Simulation summary

compound & case & method & remark & isotropic component of the boron-11 hyperfine interaction [MHz] & A_dip(¹¹B) (A∥ = A_iso + 2A_dip) [MHz] \\
\hline
cubic boron nitride & C_N–H_i, charge -1, spin 1/2, about Cs symmetry, nucleus: B with 1 H at 1.39 Å, 2 N at 1.51 Å and 1 C at 1.52 Å, with the most spin & HSE06 & this charge is never the stable one; in a test radical the isotropic part was over 25% off the all-electron value & 59.7 & 36.9 \\